| formula | symmetry | method | result |
|---|---|---|---|
| Ba2Mg4In3Ga | P-4m2 | r2SCAN+SOC | electronic density of states near the Fermi level (within about 0.4 eV) 0.589 states/eV per atom |
| IrCo5Al6 | Cmmm | PBEsol | lowest optical phonon frequency at Γ (imaginary shown as negative) 135.0 cm^-1 |